* AgBiHf2O6 in Pmn21: r²SCAN net magnetic moment μ 0.00 μB per atom
* post-perovskite F3MgNa: r2SCAN+rVV10 net magnetic moment μ 0.00 μB per atom
* AlNa3P2 in I-42d: r²SCAN net magnetic moment μ 0.00 μB per atom
* CaSe2Zr in P63/mmc: HSE net magnetic moment μ 0.00 μB per atom
* Cs2I5Tc in P4/mmm: r2SCAN+rVV10 net magnetic moment μ 0.00 μB per atom
* CdCl4O2V2 in P21/c: r2SCAN+rVV10 net magnetic moment μ 0.00 μB per atom
* B6CuS3 in R-3: r²SCAN net magnetic moment μ 0.00 μB per atom
* Cl4HgNa2 in Pbam: r²SCAN net magnetic moment μ 0.00 μB per atom
* FePd10Al in P3m1: r²SCAN net magnetic moment μ 0.46 μB per atom
* GaW4 in R-3m: r²SCAN net magnetic moment μ 0.00 μB per atom
* CdLi2O4Ti in I-42m: r2SCANh net magnetic moment μ 0.00 μB per atom
* F3La in Pmmn: r²SCAN net magnetic moment μ 0.00 μB per atom
* Tl2O3 in R-3c: r²SCAN net magnetic moment μ 0.00 μB per atom
* HfO12Si3Zr2 in Fddd: PBE0 net magnetic moment μ 0.00 μB per atom
* α-CrO4Sr2 in I4/mmm: r2SCAN+U net magnetic moment μ 0.00 μB per atom
* B2FeMo2 in Pbam: r²SCAN net magnetic moment μ 0.00 μB per atom
* LaNi4Mn3O12 in Im-3: r²SCAN (remark: the magnetic order is undecided) net magnetic moment μ 0.40 μB per atom
* Fe2LaO6Sr in R-3: r2SCAN+U net magnetic moment μ 0.40 μB per atom
* AgSnSe2 in I41/amd: HSEsol net magnetic moment μ 0.00 μB per atom
* Cl6Na2Tc in R-3: r2SCAN+rVV10 net magnetic moment μ 0.00 μB per atom
* H3LiNi2 in C2/c: r²SCAN net magnetic moment μ 0.00 μB per atom
* rock-salt EuTe in Fm-3m: r2SCAN+rVV10 net magnetic moment μ 3.50 μB per atom
* Rb2HfF6 in P-3m1: HSE net magnetic moment μ 0.00 μB per atom
* O6Sc2UY in Pmc21: r²SCAN net magnetic moment μ 0.00 μB per atom